Simulation summary

r2SCAN meta-GGA run on LaLi₄P₂ [R3̄m], (0001) facet finished: surface energy γ = 0.6 J/m2
r2SCAN meta-GGA run on ordered CuGaSe₁.₅S₀.₅ [C2], (101) facet finished: surface energy γ = 0.5 J/m2
r²SCAN+rVV10 run on CaH₄As₂O₈ [P1̄], (011̄) facet (remark: perhaps lowered by a distortion) finished: surface energy γ = 0.5 J/m2
r2SCAN meta-GGA run on CoFe₃ [P4/mmm], (100) facet finished: surface energy γ = 2.8 J/m2
r2SCAN meta-GGA run on AlSI [P2₁/m], (101̄) facet finished: surface energy γ = 0.0 J/m2
r2SCAN meta-GGA run on OsY₃ [Pnma], (101) facet finished: surface energy γ = 1.2 J/m2
r2SCAN meta-GGA run on Nb₂ScO₆ [P4₂/mnm], (100) facet finished: surface energy γ = 0.8 J/m2
r²SCAN+D4 run on P4O3S6 [P21/m], (001) surface finished: surface energy γ = 0.1 J/m2